We ran r2SCAN-D4//rev-vdW-DF2 on solid C10H36N10Si2 (SMILES CN(C)N[SiH](NN(C)C)N(N(C)C)[SiH](NN(C)C)NN(C)C) (molecular crystal, space group P-1, 4 formula units per primitive cell) (remark: the same calculation in rev-vdW-DF2 missed its lab check on differences between like compounds) and found that its electronic energy change on sublimation (no vibrational terms) is 120.2 kJ mol⁻¹, its estimated sublimation enthalpy ΔH_sub at 298 K (static ΔE_sub − 2RT) is 115.2 kJ mol⁻¹ and its dispersion component (D4) of the static energy of sublimation is 74.0 kJ mol⁻¹.
When solid Ti(C5H12N3)2(C5H5)Cl (C5H12N3 has SMILES CN(C)C(=[N-])N(C)C) (molecular crystal, space group P21/c, Z = 4 in the primitive cell) is calculated with r2SCAN+rVV10//rev-vdW-DF2 (remark: the same calculation in rev-vdW-DF2 missed its lab check on differences between like compounds), the electronic energy change on sublimation (no vibrational terms) is 174.0 kJ mol⁻¹ and the estimated sublimation enthalpy ΔH_sub at 298 K (static ΔE_sub − 2RT) is 169.1 kJ mol⁻¹.
We ran PBE0-D4//rev-vdW-DF2 on the sublimation In2(dmap)2(Me)4(s) → In2(dmap)2(Me)4(g) (molecular crystal, space group P21/c, 4 formula units per primitive cell, an ordered model of a disordered crystal) (remark: the same calculation in rev-vdW-DF2 missed its lab check on differences between like compounds) and found that its electronic energy change on sublimation (no vibrational terms) is 108.6 kJ mol⁻¹, its estimated sublimation enthalpy ΔH_sub at 298 K (static ΔE_sub − 2RT) is 103.6 kJ mol⁻¹ and its dispersion component (D4) of the static energy of sublimation is 120.3 kJ mol⁻¹.
We ran r2SCAN-D4//rev-vdW-DF2 on solid Hf(C16H34N2O2)(OiPr)2 (C16H34N2O2 has SMILES CN(CCN(C)CC([O-])C(C)(C)C)CC([O-])C(C)(C)C) (molecular crystal, SG P-1, 2 f.u./primitive cell, hypothetical packing modeled on the Ti analog) (remark: the same calculation in rev-vdW-DF2 missed its lab check on differences between like compounds) and found that its electronic energy change on sublimation (no vibrational terms) is 121.3 kJ mol⁻¹, its estimated sublimation enthalpy ΔH_sub at 298 K (static ΔE_sub − 2RT) is 116.3 kJ mol⁻¹ and its dispersion component (D4) of the static energy of sublimation is 87.0 kJ mol⁻¹.
We ran r2SCAN-D4//rev-vdW-DF2 on solid Ti(C9H13)(C5H5)Cl2 (C9H13 has SMILES CCCCc1ccc[cH-]1) (molecular crystal, space group Pna21, 4 formula units per primitive cell, hypothetical packing copied from the Zr analogue) (remark: the same calculation in rev-vdW-DF2 missed its lab check on differences between like compounds) and found that its electronic energy change on sublimation (no vibrational terms) is 118.0 kJ mol⁻¹, its estimated sublimation enthalpy ΔH_sub at 298 K (static ΔE_sub − 2RT) is 113.0 kJ mol⁻¹ and its dispersion component (D4) of the static energy of sublimation is 64.4 kJ mol⁻¹.
When solid Cu2(C6H10)2(C2O4) (C6H10 has SMILES CCC#CCC, C2O4 has SMILES O=C([O-])C(=O)[O-]) (molecular crystal, space group P21/c, Z = 2 in the primitive cell) is calculated with PBE0-D4//rev-vdW-DF2 (remark: the same calculation in rev-vdW-DF2 missed its lab check on differences between like compounds), the electronic energy change on sublimation (no vibrational terms) is 164.8 kJ mol⁻¹, the sublimation enthalpy ΔH_sub at 298 K is 160.9 kJ mol⁻¹ and the dispersion component (D4) of the static energy of sublimation is 159.2 kJ mol⁻¹.
When the sublimation Ga2(C6H14NO)2(Me)4(s) → Ga2(C6H14NO)2(Me)4(g) (C6H14NO has SMILES CNCC(C)(C)C[O-]) (molecular crystal, space group P21/c, 2 formula units per primitive cell, hypothetical packing copied from the Al analogue) is calculated with rev-vdW-DF2 (remark: this method missed its lab check on differences between like compounds; this functional's sublimation energies depend on the pseudopotentials), the electronic energy change on sublimation (no vibrational terms) is 135.8 kJ mol⁻¹, the estimated sublimation enthalpy ΔH_sub at 298 K (static ΔE_sub − 2RT) is 130.8 kJ mol⁻¹, the E(unrelaxed isolated molecule) − E(crystal per molecule) is 142.7 kJ mol⁻¹ and the energy change upon gas-phase geometry optimization of a molecule extracted from the crystal is -6.9 kJ mol⁻¹.
We ran rev-vdW-DF2 on solid Sn(C9H15N2Si)Cl3 (C9H15N2Si has SMILES Cc1cccc([N-][Si](C)(C)C)n1) (molecular crystal, space group P-1, Z = 4 in the primitive cell) (remark: this method missed its lab check on differences between like compounds; this functional's sublimation energies depend on the pseudopotentials) and found that its electronic energy change on sublimation (no vibrational terms) is 120.1 kJ mol⁻¹, its estimated sublimation enthalpy ΔH_sub at 298 K (static ΔE_sub − 2RT) is 115.1 kJ mol⁻¹, its E(unrelaxed isolated molecule) − E(crystal per molecule) is 125.6 kJ mol⁻¹ and its energy change upon gas-phase geometry optimization of a molecule extracted from the crystal is -5.5 kJ mol⁻¹.
We ran rev-vdW-DF2 on solid C2H8ClNOSi (SMILES C[N+]1(C)O[SiH2-]1Cl) (molecular crystal, space group P-1, Z = 2 in the primitive cell) (remark: this method missed its lab check on differences between like compounds; the molecule's bonding changes as it leaves the crystal; this functional's sublimation energies depend on the pseudopotentials) and found that its electronic energy change on sublimation (no vibrational terms) is 69.6 kJ mol⁻¹, its sublimation enthalpy ΔH_sub at 298 K is 64.0 kJ mol⁻¹, its E(unrelaxed isolated molecule) − E(crystal per molecule) is 76.9 kJ mol⁻¹ and its energy change upon gas-phase geometry optimization of a molecule extracted from the crystal is -7.4 kJ mol⁻¹.
When solid C4H11ClGe (SMILES [CH3][Ge]([CH3])([CH3])[CH2]Cl) (molecular crystal, space group Pna21, 4 formula units per primitive cell, hypothetical packing copied from the Si analogue) is calculated with r2SCAN+rVV10//rev-vdW-DF2 (remark: the same calculation in rev-vdW-DF2 missed its lab check on differences between like compounds), the electronic energy change on sublimation (no vibrational terms) is 60.1 kJ mol⁻¹ and the sublimation enthalpy ΔH_sub at 298 K is 55.0 kJ mol⁻¹.
When the sublimation 1/2 Ga2(C2H6NO)2(Me)4(s) → GaC4H12NO(g) (C2H6NO has SMILES CN(C)[O-]) (molecular crystal, space group P21/c, 2 formula units per primitive cell) is calculated with r2SCAN-D4//rev-vdW-DF2 (remark: the same calculation in rev-vdW-DF2 missed its lab check on differences between like compounds), the electronic energy change on sublimation (no vibrational terms) is 133.2 kJ mol⁻¹ and the sublimation enthalpy ΔH_sub at 298 K is 125.1 kJ mol⁻¹.
We ran r2SCAN-D4//rev-vdW-DF2 on solid Rh(C15H21Si) (C15H21Si has SMILES CC1=C(C)C(C[Si](C)(C)c2ccc[cH-]2)=C1C) (molecular crystal, space group P-1, 4 formula units per primitive cell, hypothetical packing copied from the Co analogue) (remark: the same calculation in rev-vdW-DF2 missed its lab check on differences between like compounds) and found that its electronic energy change on sublimation (no vibrational terms) is 98.5 kJ mol⁻¹, its estimated sublimation enthalpy ΔH_sub at 298 K (static ΔE_sub − 2RT) is 93.6 kJ mol⁻¹ and its dispersion component (D4) of the static energy of sublimation is 65.5 kJ mol⁻¹.
We ran r2SCAN+rVV10//rev-vdW-DF2 on solid Pd(C8H11O2)2 (C8H11O2 has SMILES CC(=O)C1=C([O-])CCCC1) (molecular crystal, space group 61 (Pbca), unit cell of 4 formula units) (remark: the same calculation in rev-vdW-DF2 missed its lab check on differences between like compounds) and found that its electronic energy change on sublimation (no vibrational terms) is 174.7 kJ mol⁻¹ and its estimated sublimation enthalpy ΔH_sub at 298 K (static ΔE_sub − 2RT) is 169.8 kJ mol⁻¹.
We ran PBE0-D4//rev-vdW-DF2 on the sublimation Cu4(C3H9O3P)4(O2CCF3)4(s) → Cu4(C3H9O3P)4(O2CCF3)4(g) (C3H9O3P has SMILES COP(OC)OC) (type: molecular crystal, space group: P-1, Z (primitive): 2, model: ordered (actual crystal disordered)) (remark: the same calculation in rev-vdW-DF2 missed its lab check on differences between like compounds) and found that its electronic energy change on sublimation (no vibrational terms) is 203.0 kJ mol⁻¹, its sublimation enthalpy ΔH_sub at 298 K is 196.2 kJ mol⁻¹ and its dispersion component (D4) of the static energy of sublimation is 202.4 kJ mol⁻¹.
When solid Ti(C16H34N2O2)(OiPr)2 (C16H34N2O2 has SMILES CN(CCN(C)CC([O-])C(C)(C)C)CC([O-])C(C)(C)C) (molecular crystal, space group P-1, Z = 2 in the primitive cell) is calculated with PBE0-D4//rev-vdW-DF2 (remark: the same calculation in rev-vdW-DF2 missed its lab check on differences between like compounds), the electronic energy change on sublimation (no vibrational terms) is 111.7 kJ mol⁻¹, the estimated sublimation enthalpy ΔH_sub at 298 K (static ΔE_sub − 2RT) is 106.8 kJ mol⁻¹ and the dispersion component (D4) of the static energy of sublimation is 131.2 kJ mol⁻¹.
When solid Sn(C8H15N2)2 (C8H15N2 has SMILES CC(C)(C)N=C1CCC[N-]1) (molecular crystal, space group P21/c, Z = 4 in the primitive cell) is calculated with r2SCAN-D4//rev-vdW-DF2 (remark: the same calculation in rev-vdW-DF2 missed its lab check on differences between like compounds), the electronic energy change on sublimation (no vibrational terms) is 112.6 kJ mol⁻¹, the estimated sublimation enthalpy ΔH_sub at 298 K (static ΔE_sub − 2RT) is 107.7 kJ mol⁻¹ and the dispersion component (D4) of the static energy of sublimation is 80.0 kJ mol⁻¹.
When the sublimation 1/2 Zn2(C7H12NS2)4(s) → ZnC14H24N2S4(g) (C7H12NS2 has SMILES S=C([S-])N1CCCCCC1) (molecular crystal, space group P21/c, Z = 2 in the primitive cell) is calculated with PBE0-D4//rev-vdW-DF2 (remark: the same calculation in rev-vdW-DF2 missed its lab check on differences between like compounds), the electronic energy change on sublimation (no vibrational terms) is 167.2 kJ mol⁻¹ and the estimated sublimation enthalpy ΔH_sub at 298 K (static ΔE_sub − 2RT) is 162.2 kJ mol⁻¹.
When solid In(Me)3 (molecular crystal, space group R3) is calculated with r2SCAN+rVV10//rev-vdW-DF2 (remark: the same calculation in rev-vdW-DF2 missed its lab check on differences between like compounds), the electronic energy change on sublimation (no vibrational terms) is 78.6 kJ mol⁻¹ and the sublimation enthalpy ΔH_sub at 298 K is 70.7 kJ mol⁻¹.
We ran PBE0-D4//rev-vdW-DF2 on solid Ru(cod)(acac)2 (molecular crystal, space group P21/c, Z = 4 in the primitive cell) (remark: the same calculation in rev-vdW-DF2 missed its lab check on differences between like compounds) and found that its electronic energy change on sublimation (no vibrational terms) is 111.4 kJ mol⁻¹, its estimated sublimation enthalpy ΔH_sub at 298 K (static ΔE_sub − 2RT) is 106.4 kJ mol⁻¹ and its dispersion component (D4) of the static energy of sublimation is 126.5 kJ mol⁻¹.
We ran rev-vdW-DF2 on the sublimation Al2(C5H9O2)2(C4H9)4(s) → Al2(C5H9O2)2(C4H9)4(g) (C5H9O2 has SMILES [O-]CC1CCCO1, C4H9 has SMILES [CH2-]C(C)C) (crystal of discrete molecules packed in P-1, 1 f.u. in the primitive cell) (remark: this method missed its lab check on differences between like compounds; this functional's sublimation energies depend on the pseudopotentials) and found that its electronic energy change on sublimation (no vibrational terms) is 182.6 kJ mol⁻¹, its estimated sublimation enthalpy ΔH_sub at 298 K (static ΔE_sub − 2RT) is 177.6 kJ mol⁻¹, its E(unrelaxed isolated molecule) − E(crystal per molecule) is 188.4 kJ mol⁻¹ and its energy change upon gas-phase geometry optimization of a molecule extracted from the crystal is -5.8 kJ mol⁻¹.
When solid Al2(tmeda)(Me)6 (molecular crystal, space group P21/c, Z = 2 in the primitive cell) is calculated with PBE0-D4//rev-vdW-DF2 (remark: the same calculation in rev-vdW-DF2 missed its lab check on differences between like compounds), the electronic energy change on sublimation (no vibrational terms) is 120.8 kJ mol⁻¹, the sublimation enthalpy ΔH_sub at 298 K is 115.1 kJ mol⁻¹ and the dispersion component (D4) of the static energy of sublimation is 107.3 kJ mol⁻¹.
When solid C9H21O3Sb (SMILES CC(C)[O][Sb]([O]C(C)C)[O]C(C)C) (molecular crystal, space group 61 (Pbca), unit cell of 8 formula units) is calculated with r2SCAN+rVV10//rev-vdW-DF2 (remark: the same calculation in rev-vdW-DF2 missed its lab check on differences between like compounds), the electronic energy change on sublimation (no vibrational terms) is 107.8 kJ mol⁻¹ and the estimated sublimation enthalpy ΔH_sub at 298 K (static ΔE_sub − 2RT) is 102.9 kJ mol⁻¹.
We ran r2SCAN+rVV10//rev-vdW-DF2 on solid Ti(C4H12AsClN2)(NMe2)Cl3 (C4H12AsClN2 has SMILES CN(C)[As](Cl)N(C)C) (molecular crystal, space group P21/c, Z = 4 in the primitive cell) (remark: the same calculation in rev-vdW-DF2 missed its lab check on differences between like compounds) and found that its electronic energy change on sublimation (no vibrational terms) is 134.4 kJ mol⁻¹ and its estimated sublimation enthalpy ΔH_sub at 298 K (static ΔE_sub − 2RT) is 129.4 kJ mol⁻¹.
We ran r2SCAN+rVV10//rev-vdW-DF2 on Mn(C5H5)(CO)3 (solid) (molecular crystal, space group P21/c, Z = 4 in the primitive cell) (remark: the same calculation in rev-vdW-DF2 missed its lab check on differences between like compounds) and found that its electronic energy change on sublimation (no vibrational terms) is 90.1 kJ mol⁻¹ and its sublimation enthalpy ΔH_sub at 298 K is 83.6 kJ mol⁻¹.